Calculated properties

DFT (r2SCAN) run on cubic VRhGa₂ (Fm-3m, No. 225) finished: reflectance (450 nm) = 44 %, reflectance (550 nm) = 44 %, reflectance (633 nm) = 42 %, reflectance (650 nm) = 42 %